First-principles data

crystal  space group  theory  intrinsic resistivity at 300 K [uOhm cm]
WVSi2  P4mm  DFT (r2SCAN)  20.6